When Ir2NiTi (#119) is calculated with SevenNet-0 (machine-learned potential), the lowest optical phonon at the zone centre (negative if imaginary) is 113.0 cm⁻¹.
When CuN2Sb (#122) is calculated with PET-OMAD-S (machine-learned potential), the lowest optical phonon at the zone centre (negative if imaginary) is 65.37 cm⁻¹.
We ran r2SCAN+D3(BJ) on C3H9ISn (P21/m) (at 3 GPa) and found that its lowest optical phonon at the zone centre (negative if imaginary) is -162.3 cm⁻¹.
We ran rVV10 on CFN (I4mm) (at 4 GPa) and found that its lowest optical phonon at the zone centre (negative if imaginary) is 217.9 cm⁻¹.
We ran SevenNet-0 (machine-learned potential) on Al4As8B3Ga (#8) and found that its lowest optical phonon at the zone centre (negative if imaginary) is 67.23 cm⁻¹.
We ran PET-OMat-S (machine-learned potential) on CuMoO6Sr3 (#15) and found that its lowest optical phonon at the zone centre (negative if imaginary) is 67.15 cm⁻¹.
We ran MACE-MPA-0+D3(BJ) (machine-learned potential) on BaP2HfO6 (R-3) (remark: doubtful: it relaxed to a cell whose proportions differ from the given one's by over 8%) and found that its lowest optical phonon at the zone centre (negative if imaginary) is 87.73 cm⁻¹.
When CaF6LiLu (#143) is calculated with GGA-PBEsol, the lowest optical phonon at the zone centre (negative if imaginary) is 135.5 cm⁻¹.
When Hg4SSe2Te (#99) is calculated with GGA-PBEsol, the lowest optical phonon at the zone centre (negative if imaginary) is 24.50 cm⁻¹.
We ran r²SCAN on MnNa2S2 (#72) (remark: not the ground state) and found that its lowest optical phonon at the zone centre (negative if imaginary) is 43.48 cm⁻¹.
We ran PET-OMat-S (machine-learned potential) on CuGa4Mn5 (#123) and found that its lowest optical phonon at the zone centre (negative if imaginary) is 64.49 cm⁻¹.
When Au2Cu7 (#162) is calculated with SevenNet-l3i5 (machine-learned potential), the lowest optical phonon at the zone centre (negative if imaginary) is 52.53 cm⁻¹.